Calculated properties

compound; symmetry; case; theory; remark; result
cobalt aluminum gallium germanide Co₄Al₃GaGe₄; I4mm; -; PET-OMat-S (machine-learned potential); -; "elastic constant C44 57.01 GPa; Poisson's ratio (Hill average) 0.279; longitudinal speed of sound in a polycrystal 5.532 km/s; transverse speed of sound in a polycrystal 3.064 km/s; elastic Debye temperature 417.7 K"
barium strontium nickel silicide BaSr₃Ni₄Si₄; I4mm; at 3 GPa; N12; -; density of states within about 0.4 eV of the Fermi level 0.684 states/eV per atom
ZrPd intermetallic; P4/nmm; -; PET-OMat-S (machine-learned potential); without LO-TO splitting; top optical phonon 170 cm⁻¹
cerium lithium germanide CeLiGe; P6₃/mmc; -; GAM; doubtful; energy of formation -0.4 eV per atom
PtRu; R-3m; -; PBEsol; -; "resistivity from phonons at 300 K (in the basal plane) 12.09 μΩ cm; resistivity from phonons at 300 K (along c) 9.895 μΩ cm; electron-phonon coupling constant λ 0.594; electrons' mean free path at 300 K 4.237 nm"
SrPbP; P4/nmm; at 4.5 GPa; optB88-vdW; -; density of states within about 0.2 eV of the Fermi level 0.259 states/eV per atom
TiZrB2; Amm2; -; SevenNet-l3i5 (machine-learned potential); -; volume 12 Å³ per atom
Ba₃BeN₂Se; P4/mmm; -; PBEsol; -; energy of formation -0.9 eV per atom
Nb₂FePtSn₂ intermetallic; I4̄2d; +1.5% (100) biaxial strain; r2SCAN; -; lowest optical phonon at the zone centre (negative if imaginary) 92.17 cm⁻¹
ordered Hf₀.₇₅Zr₀.₂₅S₂; P3̄m1; -; rVV10; -; lowest optical phonon at the zone centre (negative if imaginary) 53.73 cm⁻¹
zinc lead tin telluride ZnPb₂SnTe₄; P2/m; -; optPBE-vdW; -; density of states within about 0.2 eV of the Fermi level 0.169 states/eV per atom
silver gallium selenide AgGaSe₂; R3̄m; -; optB88-vdW; -; density of states within about 0.2 eV of the Fermi level 0.097 states/eV per atom